Computed values

1. zinc indium selenide (ZnIn₂Se₄) (space group I4̄): r2SCAN+rVV10 (remark: without LO-TO splitting) top optical phonon 220 cm-1
2. RbICl2 (space group R-3m): r2SCAN+rVV10 mean mass of the heavier carrier 1.37 mₑ, ratio of the heavier carrier's mean mass to the lighter one's 1.16
3. Li4CdP2 (space group R3m): HSE theoretical band gap 1.82 eV
4. NbS₂ICl (space group Cm): r2SCAN+rVV10 holes' distance to the next band at their edge 0.97 eV, electrons' least distance to the next band, among the states near their edge 0.15 eV, holes' least distance to the next band, among the states near their edge 0.88 eV, mean hole mass within the layers 0.39 mₑ